Calculations on MoK2CsS4 [Fmm2] with r²SCAN+rVV10 yield a K quadrupolar coupling magnitude of 4.39 MHz, a highest-frequency K NQR line of 2.19 MHz, an electric field gradient (EFG) V_zz at molybdenum nuclei of 10.5 ×10²¹ V/m², a η of the EFG at Mo of 0.48, a Mo quadrupolar coupling magnitude of 5.59 MHz and a highest-frequency Mo NQR line of 1.61 MHz.
Calculations on PtIr2B2 [I4/mmm] with r2SCAN yield a mean atoms-in-molecules (AIM) basin volume for Ir of 15.4 Å3, a mean atoms-in-molecules (AIM) basin volume for Pt of 16.9 Å3 and a mean atoms-in-molecules (AIM) basin volume for B of 5.2 Å3.
Calculations on Sr8P2N3 [C2/m] with r²SCAN+rVV10 yield an electronic density of states at the Fermi level N(E_F) of 0.10 per eV per atom.
With r²SCAN+rVV10, we obtain for Bi2ZrMg [P4/mmm] a shear modulus of 29.6 GPa, an E-modulus of 77.7 GPa, a negative ratio of transverse to axial strain of 0.31, a density ρ of 8.93 g/cm³, a K of 69.1 GPa and an A^U of 1.2.
Calculations on W3MoTe2Se4S2 [P3m1] with r²SCAN+rVV10 yield an imaginary part of the interband dielectric function at 0.5 eV of 0.03, an imaginary part of the interband dielectric function at 0.75 eV of 0.08, an imaginary part of the interband dielectric function at 1 eV of 0.22, an imaginary part of the interband dielectric function at 1.25 eV of 1.7, an imaginary part of the interband dielectric function at 1.5 eV of 3.2 and an imaginary part of the interband dielectric function at 2 eV of 8.3.
Calculations on Am2OI3 [C2/m] with r²SCAN+rVV10 yield a total spin mag. moment incl. SO coupling of 12.70 μB per formula unit.
With r2SCAN, we obtain for Sr2InTaO6 [C2/m] a VB1–VB2 splitting of 0.00 eV.
With r2SCAN, we obtain for Sr8Ba7 [P4_2/mnm] a Ba 5p electron count per atom (filled states) of 6.0 and an occupied Ba 5p band centre relative to the VBM of -14.77 eV.